{"formula": "a-InGaZnO4", "case": "O atom (bonded to 1 In, 1 Ga and 1 Zn; to 2 In, 1 Ga and 1 Zn without the defect; 3.82 Å from the defect) at an O vacancy holding two H (charge 0; as two H on metals; the missing O was bonded to 1 In, 1 Ga and 1 Zn; nearest metals Ga at 1.8 Å, Zn at 2.2 Å, In at 2.3 Å, Zn at 2.8 Å and Ga at 3.6 Å)", "xc": "HSE06 on r2SCAN geometries", "remark": "such values missed their lab check; a learned potential made the glass; includes a lasting rearrangement of the glass", "oxygen-17 quadrupolar coupling C_Q [MHz]": -2.57}